Computed values

- trigonal NbWSe3Te in P3m1, In_Nb, 1 out of 4: PBE+D3(BJ) substitution energy E_sub 2.7 eV
- 2H-tantalum disulfide in P63/mmc, Br_S, 1 out of 16: PBE+D3(BJ) substitution energy E_sub -0.2 eV